r2SCAN predicts that Cr in dilute solid solution in TiNbC2 (space group R-3m, No. 166) has an enthalpy of solution of Cr of 0.37 eV, an enthalpy of solution of Cr at saturation of 0.37 eV and a Cr-induced volume change per dopant atom of -3.5 Å³. r2SCAN+rVV10 gives RuTeSe (space group P213) a ρ of 8.61 g/cc, a ΔE vs. competing phases of 12 meV per atom and a cohesive energy per atom of 4.44 eV per atom. r2SCAN gives TaNb2Mo2 (space group Cmcm) a formation energy from the elements of -0.13 eV per atom. r2SCAN predicts that Sr5Cu2N4 (space group P4/ncc, No. 130) has a ρ of 4.43 g/cc, a ΔE vs. competing phases of 9 meV per atom and a cohesive energy per atom of 3.88 eV per atom. r2SCAN+rVV10 predicts that magnesium dibromide (space group R-3m, No. 166) has a ρ of 3.84 g/cc, a ΔE vs. competing phases of -928 meV per atom and a cohesive energy per atom of 3.30 eV per atom. In experiments on MgBr2 (P-3m1), the density is 3.72 g/cm³ (given as specific gravity) and the cohesive energy is 3.12 eV per atom (heats of formation). r2SCAN predicts that Lu7Y8CoO16(O2)8 (space group Cm, No. 8) has a shear modulus G of 64 GPa and a Young's modulus of 171 GPa. r2SCAN predicts that Y6Bi17CoO36 (space group P1, No. 1) has a formation energy from the elements of -1.85 eV per atom. r2SCAN predicts that the (110) surface of Hf2Ge (space group I4/mcm) has a surface energy γ of 2.54 J/m². r2SCAN predicts that Rh3Pt (space group I4/mmm, No. 139) has a volume of 14.1 Å3/atom. HSE06, as a correction to r2SCAN+rVV10 predicts that the (010) surface of Sn2O3 (space group P21/c) has an ionisation potential at the HSE06 level of 6.80 eV and an electron affinity (EA) from the HSE06 hybrid functional of 4.32 eV. r2SCAN predicts that eta-Nb4Ni2C has a formation energy from the elements of -0.40 eV per atom. r2SCAN+rVV10 gives K2HgSnTe4 (space group I-42m, No. 121) a ρ of 5.58 g/cc, a ΔE vs. competing phases of -24 meV per atom and a cohesive energy per atom of 2.70 eV per atom.